monoclinic In<sub>4</sub>Al<sub>3</sub>GaS<sub>3</sub>Se<sub>5</sub> in Pm by LDA → formation enthalpy -0.66 eV per atom
TaTi5C4Si2 in P3m1 by r2SCAN+rVV10 (remark: doubtful: it includes the strain energy of another functional's geometry) → formation enthalpy -0.92 eV per atom
cubic Cu<sub>4</sub>ZrPd<sub>3</sub> in Im-3m by PET-OMat-S (machine-learned potential) → formation enthalpy -0.15 eV per atom
triclinic Cu<sub>2</sub>In<sub>2</sub>STe<sub>2</sub>Se in P1 by PBE → formation enthalpy -0.36 eV per atom
cubic ordered Mg<sub>0.75</sub>Cd<sub>0.25</sub>O in P-43m by LDA (remark: doubtful: it includes the strain energy of another functional's geometry) → formation enthalpy -2.29 eV per atom
NbV5Ga2 in P-4m2 by PBE → formation enthalpy -0.15 eV per atom
monoclinic HfZrSe<sub>2</sub>Te<sub>2</sub> in P2/m, 2D sheet, 1L by LDA+SOC (remark: doubtful: it includes the strain energy of another functional's geometry) → formation enthalpy -1.00 eV per atom
SnSi5 in P2/m by MACE-MPA-0 (machine-learned potential) → formation enthalpy 0.08 eV per atom
monoclinic Cd<sub>2</sub>Al<sub>3</sub>GaS<sub>8</sub> in C2 by r²SCAN → formation enthalpy -1.09 eV per atom
GaSe, 2D sheet by LDA (remark: doubtful: it includes the strain energy of another functional's geometry) → formation enthalpy -0.49 eV per atom
rutile GeO<sub>2</sub> by PBE → formation enthalpy -1.61 eV per atom; vs measured: formation enthalpy -2.0043 eV/atom (tetragonal, 298 K, fluorine bomb calorimetry)
rhombohedral Cd<sub>3</sub>Hg<sub>2</sub>S<sub>3</sub>Se<sub>2</sub> in R3m by PBEsol (remark: doubtful: it includes the strain energy of another functional's geometry) → formation enthalpy -0.42 eV per atom